Calculated properties

| formula | space group | case | theory | remark | result |
|---|---|---|---|---|---|
| amorphous Ga-Zn oxide (Ga:Zn = 5:1) | - | Ga atom (neighbours O at 1.84, 1.93, 1.93, 1.94 and 2.15 Å; nearest metal Ga at 2.87 Å; 2.54 Å from the defect) at interstitial H (charge 0; as H on metal; nearest metals Zn at 1.8 Å, Zn at 2.3 Å, Ga at 2.5 Å, Ga at 2.9 Å and Ga at 3.1 Å) | r²SCAN | a learned potential made the glass; this method's Ga and In couplings were 30 to 70% too small in two measured radicals; the isotropic part lacks core polarization; this form is never the stable one in HSE06 | a_iso for ⁶⁹Ga -26.8 MHz; principal ⁶⁹Ga hyperfine coupling constant of smallest magnitude -26.0 MHz; ⁶⁹Ga hyperfine principal value (intermediate in magnitude) -26.8 MHz; principal value of A(⁶⁹Ga) with the largest magnitude -27.6 MHz |
| the aqueous cleavage of the Si-O bond of Si(OSiH3)F2-OSiH3 (a cluster model of SiO2) by HF | - | 3 further explicit waters, etchant at 1 mol/L, associative path | ωB97M-V/SMD//B3LYP-D4 | this method missed its lab check; in ωB97M-V/SMD it lies below a neighboring minimum, so is no barrier from that side | ΔG‡(TS2, H transfer) measured from the separated reactants at 25 °C 32.3 kJ/mol |
| InGaZnO4 (R3m) with Ti on 11.1% of the In sites (1.4×10²¹ cm⁻³) | - | crystal with Ga and Zn in separate layers, periodic array of neutral dopants, at the undoped r2SCAN lattice, no spin-orbit coupling | LAK on r2SCAN geometries | not checked against measurements; its carriers are neither clearly free nor bound | mean energy of the second-lowest majority-spin Ti d level in the conduction band (above the valence band edge) 3.76 eV; bottom of the second-lowest majority-spin Ti d level in the conduction band (above the valence band edge) 3.70 eV; top of the second-lowest majority-spin Ti d level in the conduction band (above the valence band edge) 3.89 eV; filling of the second-lowest majority-spin Ti d level in the conduction band 0.0 %; share on Ti of the second-lowest majority-spin Ti d level in the conduction band 82 % |
| amorphous Ga-Zn oxide (Ga:Zn = 1:2) | - | Ga atom (bonded to 4 O; 3.89 Å from the defect) at interstitial H (charge -1; as H on metal; nearest metals Zn at 1.6 Å, Zn at 1.7 Å, Zn at 2.9 Å, Ga at 3.0 Å and Zn at 3.2 Å) | r²SCAN | such values missed their lab check; a learned potential made the glass; usually not the lowest form at this charge | C_Q(⁷¹Ga) -9.9 MHz; η (EFG) 0.58 |
| L12 VRh3 | - | (110) surface orientation, in-plane transport direction orthogonal to [001], no grain boundaries, purely diffuse surface scattering | r2SCAN + a Boltzmann size-effect model | not checked against measurements; its bulk resistivity comes from a calculation that missed its lab check | ρ(295 K) of a square wire, w = h = 5 nm 29.1 uOhm cm; ρ(295 K) of a square wire, w = h = 10 nm 19.5 uOhm cm; ρ(295 K) of a square wire, w = h = 20 nm 14.8 uOhm cm |
| an adlayer of OH on Si-terminated HfSi(210) (axes b < c < a) | - | 1.07 nm² cell | rev-vdW-DF2 | - | Φ at 0.9 adsorbates per nm² 4.30 eV; Bader net charge per adsorbed species (mean) at 0.9/nm² -0.61 e; Φ at 3.7 adsorbates per nm² 4.24 eV; Bader net charge per adsorbed species (mean) at 3.7/nm² -0.61 e; Φ at 7.5 adsorbates per nm² 4.37 eV; Bader net charge per adsorbed species (mean) at 7.5/nm² -0.65 e |
| amorphous In-Ga oxide (In:Ga = 3:1) | - | O atom (bonded to 1 In and 2 Ga; 2.87 Å from the defect) at interstitial H (charge -1; as H on metal; nearest metals In at 1.8 Å, In at 2.0 Å, Ga at 2.4 Å, In at 2.9 Å and In at 3.5 Å) | r²SCAN | such values missed their lab check; a learned potential made the glass; usually not the lowest form at this charge; includes a lasting rearrangement of the glass | nuclear quadrupole coupling constant C_Q of ¹⁷O 4.37 MHz; η (EFG) 0.66 |
| InGaZnO4 in a low-density amorphous state at 5.24 g/cm³ | - | Ga atom (bonded to 4 O; 2.78 Å from the defect) at an O vacancy holding two H (charge 0; as two H on metals; the missing O was bonded to 2 Ga and 2 Zn; nearest metals Ga at 1.8 Å, Zn at 2.1 Å, Ga at 2.7 Å, Zn at 2.7 Å and Zn at 3.6 Å) | LAK on r2SCAN geometries | such values missed their lab check; a learned potential made the glass; includes a lasting rearrangement of the glass | C_Q(⁷¹Ga) -17.6 MHz |
| non-crystalline In-Zn oxide of metal composition In:Zn = 5:1 | - | In atom (neighbours O at 2.08, 2.13, 2.15, 2.18 and 2.21 Å; H at 1.89 Å; nearest metal Zn at 3.13 Å; 1.89 Å from the defect) at an O vacancy holding one H (charge +1; as H on metal; the missing O was bonded to 4 In; nearest metals In at 2.2 Å, In at 2.3 Å, In at 2.5 Å, In at 2.7 Å and Zn at 2.9 Å) | r2SCAN ΔSCF | not checked against measurements; a learned potential made the glass; without the cell's charged background, about 0.2 eV higher per unit of positive charge | In 3d core-level shift (CLS) from the mean In binding energy in the pristine film -0.24 eV |
| MgAl2Si2 | P-3m1, No. 164 | structure optimized with r2SCAN | LAK | - | areal ballistic conductance for transport normal to the (0001) plane 0.0668 ×10¹⁵ S/m²; areal ballistic conductance for transport normal to the (10-10) plane 0.0442 ×10¹⁵ S/m²; areal ballistic conductance for transport normal to the (11-20) plane 0.0438 ×10¹⁵ S/m²; areal ballistic conductance for transport normal to the (10-11) plane 0.0505 ×10¹⁵ S/m² |
| ZnO | P63mc, No. 186 | sodium interstitial at the I_1 intrinsic stacking fault on the (0001) plane, defect charge of +1 | r²SCAN | - | Q_Bader(Na), lowest-energy fault site 0.83 e; shortest interatomic distance from Na at its lowest-energy position in the fault 2.094 angstrom; QTAIM charge of Na at a site remote from the fault 0.82 e; shortest interatomic distance to Na at a site far from the fault 2.151 angstrom |
| Al(CH3CH(CH2)CH3)3* + TiBr4* → Al(CH3CH(CH2)CH3)3Br* + TiBr3* on the Al-terminated γ-TiAl(110) surface | - | - | harmonic transition-state theory on r2SCAN+rVV10//rev-vdW-DF2 | the same calculation in rev-vdW-DF2 missed its lab check on barriers; the energy of spin polarization is rev-vdW-DF2's; the saddle is only one stage's, and another may be higher; DFT didn't follow the whole path; the slab's lower magnetic state isn't used | log10 of the forward reaction rate per site in s⁻¹ at unit coverages and 200 °C 5.8; log10 of the forward reaction rate per site in s⁻¹ at unit coverages and 300 °C 7.3; log10 of the forward reaction rate per site in s⁻¹ at unit coverages and 400 °C 8.3; log10 of the backward rate constant in site⁻¹ s⁻¹ at 300 °C and unit coverages 8.4 |
| Cl–Si(100)(2×1) with one Si–Cl bond per dimer atom | - | O atom (in C4H8O; bonded to C, and to Si of the surface) of reacted butanal (inserted into a surface Si-Si bond), surface concentration Γ = 0.85 nm⁻² | HSE06 ΔSCF on r2SCAN+rVV10 geometries | other products may be lower | O 1s core ionization energy (relative to the vacuum level of the surface with no adsorbate, calibrated using one experimental peak) 537.15 eV |
| gas-phase dissociative electron attachment e⁻ + SnMe2(OMe) → SnMe(OMe) + CH3⁻ | - | - | PBE0-D3(BJ)//ωB97X-D3(BJ) | not checked against measurements | thermodynamic energy threshold E_thr at 0 K 1.35 eV |
| 5-layer stack of BN in Ab Bc Ca Bc Ca stacking | - | stacking notation starts at the bottom, capitals mark anions | LDA | not checked against measurements | lattice constant a (taken from the isolated layer and kept fixed) 2.489 angstrom; electrostatic potential difference (vacuum above minus vacuum below) 298.9 mV; vertical 2D polarization (up is positive) 2.647 pC/m |
| Al3Lu | Pm-3m | interstitial Al, in an open site, not as a dumbbell, lowest such form found | r²SCAN | - | point-defect relaxation volume from a 108-site supercell calculation 24.3 Å³ |